We ran r²SCAN+rVV10 on Ba4SeCl6 (space group Imm2) and found that its electron density of states mass is 0.94 m_e, its effective density of conduction states at 300 K is 2.3e+19 per cm³, its distance to the next conduction band is 0.77 eV, its hole mass is 5.4 m_e, its hole density of states mass is 8.3 m_e and its effective density of valence states at 300 K is 6e+20 per cm³. When HfGeSe3 (space group Pnma, #62) is calculated with r²SCAN+rVV10, the electron density of states mass is 1.9 m_e, the effective density of conduction states at 300 K is 6.4e+19 per cm³, the distance to the next conduction band is 0.00 eV, the hole mass is 1.4 m_e, the hole density of states mass is 2.7 m_e and the effective density of valence states at 300 K is 1.1e+20 per cm³. When C32H24Cl2Cu2N4O6 (space group P-1, #2) is calculated with r²SCAN+rVV10, the electron density of states mass is 13 m_e, the effective density of conduction states at 300 K is 1.1e+21 per cm³, the distance to the next conduction band of its spin is 0.01 eV, the distance to the conduction bottom of the other spin is 0.56 eV, the hole mass is 46 m_e and the hole density of states mass is 8.1 m_e. We ran r2SCAN on Cs2Ni2PaS4 (space group C2/m) and found that its electron density of states mass is 5.5 m_e, its effective density of conduction states at 300 K is 3.3e+20 per cm³, its distance to the next conduction band of its spin is 0.22 eV, its hole mass is 2.2 m_e, its hole density of states mass is 2.6 m_e and its effective density of valence states at 300 K is 1.1e+20 per cm³. We ran r2SCAN on SrPr2Sc2O7 (space group I4/mmm) and found that its electron density of states mass is 0.64 m_e, its effective density of conduction states at 300 K is 1.3e+19 per cm³, its distance to the next conduction band is 0.22 eV, its hole mass is 1.9 m_e, its hole density of states mass is 3.6 m_e and its effective density of valence states at 300 K is 1.7e+20 per cm³. When RbNdTeSe (space group R3m) is calculated with r²SCAN+rVV10, the electron density of states mass is 1.4 m_e, the effective density of conduction states at 300 K is 4e+19 per cm³, the distance to the next conduction band is 2.05 eV, the hole mass is 0.64 m_e, the hole density of states mass is 1.3 m_e and the effective density of valence states at 300 K is 3.7e+19 per cm³. We ran r²SCAN+rVV10 on C24H28N2O6 (space group P-1) and found that its electron density of states mass is 10 m_e, its effective density of conduction states at 300 K is 8e+20 per cm³, its distance to the next conduction band is 0.12 eV, its hole mass is 24 m_e, its hole density of states mass is 9.6 m_e and its effective density of valence states at 300 K is 7.5e+20 per cm³. We ran r²SCAN+rVV10 on NbSBr3 (space group C2/c, #15) and found that its electron density of states mass is 6.7 m_e, its effective density of conduction states at 300 K is 4.3e+20 per cm³, its distance to the next conduction band is 0.01 eV, its hole mass is 2.1 m_e, its hole density of states mass is 2.0 m_e and its effective density of valence states at 300 K is 7.1e+19 per cm³. When ZnBa2S2F2 (space group P-4m2, #115) is calculated with r2SCAN, the electron density of states mass is 0.42 m_e, the effective density of conduction states at 300 K is 6.9e+18 per cm³, the distance to the next conduction band is 0.60 eV, the hole mass is 1.9 m_e, the hole density of states mass is 5.3 m_e and the effective density of valence states at 300 K is 3e+20 per cm³. When Yb(H2SO4)2(HSO4)2 (space group P-1) is calculated with r²SCAN+rVV10, the electron density of states mass is 0.54 m_e, the effective density of conduction states at 300 K is 1e+19 per cm³ and the distance to the next valence band is 0.01 eV. We ran r2SCAN on PtAgAsS2 (space group Cmc21, #36) and found that its electron density of states mass is 1.0 m_e, its effective density of conduction states at 300 K is 2.7e+19 per cm³, its distance to the next conduction band is 0.16 eV, its hole mass is 0.55 m_e, its hole density of states mass is 0.64 m_e and its effective density of valence states at 300 K is 1.3e+19 per cm³. We ran r2SCAN on TaBa2N3 (space group Cmcm, #63) and found that its electron density of states mass is 0.69 m_e, its effective density of conduction states at 300 K is 1.5e+19 per cm³, its distance to the next conduction band is 0.26 eV, its hole mass is 3.9 m_e, its hole density of states mass is 7.9 m_e and its effective density of valence states at 300 K is 5.6e+20 per cm³. When CrN4H12ICl2 (space group C2/m, #12) is calculated with r²SCAN+U+rVV10, the electron density of states mass is 9.6 m_e, the effective density of conduction states at 300 K is 7.5e+20 per cm³, the distance to the next conduction band of its spin is 0.52 eV, the hole mass is 16 m_e, the hole density of states mass is 11 m_e and the effective density of valence states at 300 K is 8.8e+20 per cm³. We ran r2SCAN on VTiTlO6 (space group P42nm, #102) and found that its electron density of states mass is 1.4 m_e, its effective density of conduction states at 300 K is 4.2e+19 per cm³, its distance to the next conduction band is 0.44 eV, its hole mass is 2.0 m_e, its hole density of states mass is 2.0 m_e and its effective density of valence states at 300 K is 6.9e+19 per cm³. We ran r²SCAN+rVV10 on PdHg2F4 (space group Immm, #71) and found that its electron density of states mass is 4.0 m_e, its effective density of conduction states at 300 K is 2e+20 per cm³, its distance to the next conduction band is 0.96 eV, its hole mass is 0.94 m_e, its hole density of states mass is 1.5 m_e and its effective density of valence states at 300 K is 4.7e+19 per cm³. We ran r2SCAN on rhombohedral erbium oxyfluoride and found that its electron density of states mass is 5.3 m_e, its effective density of conduction states at 300 K is 3.1e+20 per cm³, its distance to the next conduction band is 1.68 eV, its hole mass is 2.8 m_e, its hole density of states mass is 8.7 m_e and its effective density of valence states at 300 K is 6.4e+20 per cm³. We ran r2SCAN on monoclinic AlNbO4 (space group C2/m) and found that its electron density of states mass is 3.5 m_e, its effective density of conduction states at 300 K is 1.6e+20 per cm³, its distance to the next conduction band is 0.34 eV, its hole mass is 4.1 m_e, its hole density of states mass is 6.5 m_e and its effective density of valence states at 300 K is 4.2e+20 per cm³. We ran r²SCAN+rVV10 on Pb3Li2Se4 (space group C2/m, #12) and found that its electron density of states mass is 0.41 m_e, its effective density of conduction states at 300 K is 6.7e+18 per cm³, its distance to the next conduction band is 0.20 eV, its hole mass is 0.36 m_e, its hole density of states mass is 0.64 m_e and its effective density of valence states at 300 K is 1.3e+19 per cm³. When PdTeO4 (space group C2/c, #15) is calculated with r2SCAN, the electron density of states mass is 1.9 m_e, the effective density of conduction states at 300 K is 6.4e+19 per cm³, the distance to the next conduction band is 0.66 eV, the hole mass is 7.7 m_e, the hole density of states mass is 18 m_e and the effective density of valence states at 300 K is 1.9e+21 per cm³. When CoAs2Te2O10 (space group P-1, #2) is calculated with r²SCAN+U, the electron density of states mass is 1.1 m_e, the effective density of conduction states at 300 K is 3e+19 per cm³, the distance to the next conduction band of its spin is 0.01 eV, the hole mass is 12 m_e, the hole density of states mass is 7.7 m_e and the effective density of valence states at 300 K is 5.4e+20 per cm³. We ran r2SCAN on barium ruthenate (BaRuO3) (space group P3m1, #156) and found that its electron density of states mass is 2.5 m_e, its effective density of conduction states at 300 K is 1e+20 per cm³, its distance to the next conduction band of its spin is 0.05 eV, its hole mass is 4.2 m_e, its hole density of states mass is 8.5 m_e and its effective density of valence states at 300 K is 6.2e+20 per cm³. We ran r2SCAN on Ru2HgKO8 (space group P-1, #2) and found that its electron density of states mass is 4.8 m_e, its effective density of conduction states at 300 K is 2.7e+20 per cm³, its distance to the next conduction band of its spin is 0.24 eV, its hole mass is 5.3 m_e, its hole density of states mass is 10 m_e and its effective density of valence states at 300 K is 8.1e+20 per cm³. When TlAgF2 (space group Amm2) is calculated with r2SCAN, the electron density of states mass is 0.50 m_e, the effective density of conduction states at 300 K is 8.9e+18 per cm³, the hole mass is 1.4 m_e, the hole density of states mass is 5.0 m_e, the effective density of valence states at 300 K is 2.8e+20 per cm³ and the distance to the next valence band is 0.80 eV. When MnMgCs2F6 (space group R3m, #160) is calculated with r²SCAN+U, the electron density of states mass is 0.38 m_e, the effective density of conduction states at 300 K is 5.8e+18 per cm³, the distance to the next conduction band of its spin is 0.62 eV, the distance to the conduction bottom of the other spin is 0.04 eV, the hole density of states mass is 25 m_e and the effective density of valence states at 300 K is 3.1e+21 per cm³. We ran r²SCAN+rVV10 on C14H12N4PbS2 (space group Pc, #7) and found that its electron density of states mass is 5.1 m_e, its effective density of conduction states at 300 K is 2.9e+20 per cm³, its distance to the next conduction band is 0.00 eV, its hole mass is 5.3 m_e, its hole density of states mass is 4.9 m_e and its effective density of valence states at 300 K is 2.7e+20 per cm³. When LaGaSe3 (space group C2/m) is calculated with r²SCAN+rVV10, the electron density of states mass is 0.91 m_e, the effective density of conduction states at 300 K is 2.2e+19 per cm³, the distance to the next conduction band is 0.14 eV, the hole mass is 0.79 m_e, the hole density of states mass is 0.83 m_e and the effective density of valence states at 300 K is 1.9e+19 per cm³. We ran r²SCAN+rVV10 on PuBaTl2Br8 (space group P2/m, #10) and found that its electron density of states mass is 14 m_e, its effective density of conduction states at 300 K is 1.3e+21 per cm³, its distance to the next conduction band of its spin is 0.07 eV, its hole mass is 3.1 m_e, its hole density of states mass is 4.9 m_e and its effective density of valence states at 300 K is 2.7e+20 per cm³. We ran r²SCAN+rVV10 on UO2Cl2·H2O (space group P21/m, #11) and found that its electron density of states mass is 17 m_e, its effective density of conduction states at 300 K is 1.7e+21 per cm³, its distance to the next conduction band is 0.00 eV, its hole mass is 7.0 m_e, its hole density of states mass is 7.6 m_e and its effective density of valence states at 300 K is 5.3e+20 per cm³. When ordered Rb0.75K0.25Br (space group Cmmm, #65) is calculated with r²SCAN+rVV10, the electron density of states mass is 0.38 m_e, the effective density of conduction states at 300 K is 5.9e+18 per cm³, the distance to the next conduction band is 1.07 eV, the hole mass is 3.1 m_e, the hole density of states mass is 6.4 m_e and the effective density of valence states at 300 K is 4e+20 per cm³. When PaCr2CuO8 (space group I-4m2, #119) is calculated with r²SCAN+U, the electron density of states mass is 2.0 m_e, the effective density of conduction states at 300 K is 7e+19 per cm³, the distance to the next conduction band of its spin is 0.10 eV, the hole mass is 11 m_e, the hole density of states mass is 6.5 m_e and the effective density of valence states at 300 K is 4.2e+20 per cm³. We ran r²SCAN+U on MoBa2F8 (space group C2/m, #12) and found that its electron density of states mass is 17 m_e, its effective density of conduction states at 300 K is 1.8e+21 per cm³, its distance to the next conduction band of its spin is 3.08 eV, its distance to the conduction bottom of the other spin is 1.13 eV, its hole mass is 18 m_e and its hole density of states mass is 11 m_e. When Na3PuO4 (space group Cmmm) is calculated with r2SCAN, the electron density of states mass is 12 m_e, the effective density of conduction states at 300 K is 1e+21 per cm³, the distance to the next conduction band of its spin is 0.12 eV, the hole mass is 8.9 m_e, the hole density of states mass is 16 m_e and the effective density of valence states at 300 K is 1.7e+21 per cm³.